DFT results

Compound & Symmetry & System & Method & Remark & Result \\
\hline
beta-trisilicon tetranitride & - & nearest-neighbor C$_{\mathrm{N}}$–B$_{\mathrm{Si}}$ pair, charge +1, spin 1/2, on the N site with 3 Si at a mean 1.73 Å, about C1 symmetry, nucleus: B with 3 N at 1.47 to 1.50 Å, part of the defect, 2.72 Å from the atom with the most spin & HSE06 & in a test radical the isotropic part was over 25% off the all-electron value & isotropic ¹¹B hyperfine coupling constant -1.07 MHz; b(¹¹B) (A∥ = a + 2b) 0.94 MHz \\
h-boron nitride & P6$_{3}$/mmc & nearest-neighbor H$_{\mathrm{i}}$–V$_{\mathrm{B}}$ pair, at the measured lattice, charge -1, spin 1/2, about C2v symmetry, nucleus: B with 3 N at 1.39 to 1.47 Å, 1.39 Å from the atom with the most spin, mean of 2 alike & DD-PBE0 on HSE06 geometries & - & isotropic ¹¹B hyperfine coupling constant -9.46 MHz; b(¹¹B) (A∥ = a + 2b) 3.24 MHz; ¹¹B quadrupolar coupling constant C$_{Q}$ 3.62 MHz; Voronoi spin population of the atom -0.005 electrons \\
alpha-quartz SiO2 & P3221 & Al on Si's site next to B on Si's site, charge -1, spin 1/2, about C1 symmetry, nucleus: B with 4 O at 1.43 to 1.53 Å, part of the defect, 1.53 Å from the atom with the most spin & DD-PBE0 on HSE06 geometries & HSE06, which gave the structure, may spread the hole too far & isotropic ¹¹B hyperfine coupling constant -17.5 MHz; b(¹¹B) (A∥ = a + 2b) 3.58 MHz; ¹¹B quadrupolar coupling constant C$_{Q}$ 1.10 MHz; Voronoi spin population of the atom -0.013 electrons \\
4H-SiC & P63mc & B on C's site, 4H polytype, charge +1, spin 1, on the quasi-cubic site of C, about Cs symmetry, nucleus: B with 4 Si at 1.93 to 2.01 Å, part of the defect and with the most spin & HSE06 & the ground state is unsure; in a test radical the isotropic part was over 25% off the all-electron value & isotropic ¹¹B hyperfine coupling constant 5.36 MHz; b(¹¹B) (A∥ = a + 2b) -10.6 MHz \\
diamond cubic elemental silicon & Fd-3m & nearest-neighbor Fe$_{\mathrm{i}}$–B$_{\mathrm{Si}}$ pair, charge 0, spin 3/2, about C3v symmetry, nucleus: B with 4 Si at 2.07 to 2.13 Å and 1 Fe at 2.26 Å, part of the defect, 2.26 Å from the atom with the most spin & HSE06 & in a test radical the isotropic part was over 25% off the all-electron value & isotropic ¹¹B hyperfine coupling constant -4.98 MHz; b(¹¹B) (A∥ = a + 2b) 0.99 MHz \\